DFT results

HgPbSe2 (space group P-6m2), on the lattice of PbCdSe2 by PBE+D3(BJ) -> avg. NN distance r_NN 2.721 Å, mean bond length between the Hg site and its 3 nearest neighbours 2.583 Å
TaReS2Te2 (space group Imm2), +3% biaxial strain in the (010) plane, other dimensions held by DFT (r2SCAN) -> avg. NN distance r_NN 2.529 Å, minimum first-shell coordination distance d_min of Ta 2.365 Å, largest Ta–ligand distance in the first coordination shell 2.405 Å
AlAsInP (space group P-4m2), on the lattice of InGaPAs by DFT (PBE) -> avg. NN distance r_NN 2.501 Å, mean bond length between the Al site and its 4 nearest neighbours 2.465 Å
wurtzite CdO, +2% biaxial strain in the (11-20) plane, other dimensions held by DFT (PBEsol) -> avg. NN distance r_NN 2.222 Å, minimum first-shell coordination distance d_min of Cd 2.222 Å, largest Cd–ligand distance in the first coordination shell 2.239 Å
CNb2 (space group P-3m1), on the lattice of Sc2C by DFT (PBEsol) -> avg. NN distance r_NN 2.243 Å, mean bond length between the Nb site and its 3 nearest neighbours 2.243 Å
1T-Se2Zr, on the lattice of SnSe2 by PBE+D3(BJ) -> avg. NN distance r_NN 2.704 Å, mean bond length between the Zr site and its 6 nearest neighbours 2.704 Å
tetragonal rutile O2V, -3.6% uniaxial strain along [001], other dimensions held by DFT (PBE) -> avg. NN distance r_NN 1.901 Å, minimum first-shell coordination distance d_min of O 1.901 Å, largest O–ligand distance in the first coordination shell 1.927 Å
AgBr (space group Fm-3m), on the lattice of AgCl by DFT (PBEsol) -> avg. NN distance r_NN 2.722 Å, mean bond length between the Br site and its 6 nearest neighbours 2.722 Å
chalcopyrite As2GeZn, on the lattice of ZnSiAs2 by DFT (PBEsol) -> avg. NN distance r_NN 2.401 Å, mean bond length between the Ge site and its 4 nearest neighbours 2.410 Å
BaAg2O2 (space group I41/amd), +1% biaxial strain in the (110) plane, other dimensions held by DFT (PBEsol) -> avg. NN distance r_NN 2.175 Å, minimum first-shell coordination distance d_min of Ag 2.063 Å, largest Ag–ligand distance in the first coordination shell 2.063 Å
HfSi4Zr (space group C2/m), on the lattice of ZrTiSi4 by DFT (r2SCAN) -> avg. NN distance r_NN 2.525 Å, mean bond length between the Hf site and its 10 nearest neighbours 2.738 Å
Al2BrSb (space group P-6m2), on the lattice of Ga2SbBr by rev-vdW-DF2 -> avg. NN distance r_NN 2.718 Å, mean first-shell distance at the Al site 2.739 Å
cinnabar HgTe by DFT (PBE) -> avg. NN distance r_NN 2.751 Å, a-axis length 4.725 Å, c-axis length 10.39 Å, mean bond length between the Te site and its 2 nearest neighbours 2.751 Å
GaInO4Zn (space group R3m), +2.25% shear strain between [0001] and [1-100] by DFT (PBEsol) -> avg. NN distance r_NN 1.984 Å, minimum first-shell coordination distance d_min of Ga 1.915 Å, largest Ga–ligand distance in the first coordination shell 1.974 Å
MgO3Pb2, 2D slab, on the lattice of MgSn2O3 by DFT-LDA -> avg. NN distance r_NN 2.052 Å, z_max − z_min of the atomic positions 2.787 Å, mean bond length between the Pb site and its 4 nearest neighbours 2.278 Å
AlAs2Ga (space group Cm), +1.6% biaxial strain in the (100) plane, other dimensions held by DFT (PBEsol) -> avg. NN distance r_NN 2.485 Å, minimum first-shell coordination distance d_min of Al 2.482 Å, largest Al–ligand distance in the first coordination shell 2.488 Å
Mg3CdHgSSe4 (space group Pm), +2.4% biaxial strain in the (001) plane, other dimensions held by DFT (PBEsol) -> avg. NN distance r_NN 2.586 Å, minimum first-shell coordination distance d_min of Cd 2.622 Å, largest Cd–ligand distance in the first coordination shell 2.672 Å
HfSiTi (space group P6_3/mmc), +2.4% biaxial strain in the (0001) plane, other dimensions held by DFT (PBEsol) -> avg. NN distance r_NN 2.699 Å, minimum first-shell coordination distance d_min of Hf 2.787 Å, largest Hf–ligand distance in the first coordination shell 2.999 Å
CdCo4MgO8 (space group F-43m), +1.5% biaxial strain in the (110) plane, other dimensions held by DFT (PBE) -> avg. NN distance r_NN 1.967 Å, minimum first-shell coordination distance d_min of Mg 2.037 Å, largest Mg–ligand distance in the first coordination shell 2.051 Å
tetragonal O3RuSr (space group I4/mcm), +2.4% uniaxial strain along [110], other dimensions held by DFT-LDA -> avg. NN distance r_NN 2.072 Å, minimum first-shell coordination distance d_min of O 1.946 Å, largest O–ligand distance in the first coordination shell 2.007 Å
Al7Cu (space group C2/m), -3.6% biaxial strain in the (001) plane, other dimensions held by DFT (r2SCAN) -> avg. NN distance r_NN 2.680 Å, minimum first-shell coordination distance d_min of Al 2.673 Å, largest Al–ligand distance in the first coordination shell 2.794 Å
Bi4IO4P (space group C2/m), +2% biaxial strain in the (010) plane, other dimensions held by DFT (PBEsol) -> avg. NN distance r_NN 2.417 Å, minimum first-shell coordination distance d_min of Bi 2.205 Å, largest Bi–ligand distance in the first coordination shell 2.451 Å
zinc-blende InN, +3% biaxial strain in the (111) plane, other dimensions held by DFT (PBE) -> avg. NN distance r_NN 2.208 Å, minimum first-shell coordination distance d_min of In 2.208 Å, largest In–ligand distance in the first coordination shell 2.232 Å
BN, sheet, -0.75% biaxial strain in its plane by DFT (PBEsol) -> avg. NN distance r_NN 1.435 Å, z_max − z_min of the atomic positions 0.000 Å, minimum first-shell coordination distance d_min of B 1.435 Å, largest B–ligand distance in the first coordination shell 1.435 Å
B4Co3FeY2 (space group C222), +3.6% uniaxial strain along [001], other dimensions held by DFT (PBEsol) -> avg. NN distance r_NN 2.166 Å, minimum first-shell coordination distance d_min of B 1.978 Å, largest B–ligand distance in the first coordination shell 2.010 Å
O6Pb2SnTi (space group P4/mmm), on the lattice of Ca2TiSnO6 by DFT (PBE) -> avg. NN distance r_NN 2.122 Å, mean bond length between the Pb site and its 12 nearest neighbours 2.811 Å
Ge2NiPd (space group Pmc2_1), -4.5% biaxial strain in the (001) plane, other dimensions held by DFT (r2SCAN) -> avg. NN distance r_NN 2.349 Å, minimum first-shell coordination distance d_min of Ge 2.323 Å, largest Ge–ligand distance in the first coordination shell 2.784 Å
Ba2NbO6Sc (space group P4/mmm), on the lattice of ScPb2NbO6 by DFT (PBEsol) -> avg. NN distance r_NN 2.138 Å, mean bond length between the Ba site and its 12 nearest neighbours 2.868 Å
Bi2LiNaO6 (space group R3), on the lattice of NaLiNb2O6 by DFT (PBEsol) -> avg. NN distance r_NN 2.049 Å
S2Sn, 2D slab by DFT (PBE) -> avg. NN distance r_NN 2.598 Å, z_max − z_min of the atomic positions 2.957 Å, a-axis length 3.699 Å, mean bond length between the Sn site and its 6 nearest neighbours 2.598 Å
PbSnCl4, sheet by DFT (PBE) -> avg. NN distance r_NN 2.897 Å, z_max − z_min of the atomic positions 3.013 Å, a-axis length 4.326 Å, cell length b 7.489 Å, mean bond length between the Cl site and its 3 nearest neighbours 2.912 Å
BrLuO (space group P4/nmm), on the lattice of NdOBr by DFT (PBEsol) -> avg. NN distance r_NN 2.545 Å, mean bond length between the Lu site and its 4 nearest neighbours 2.208 Å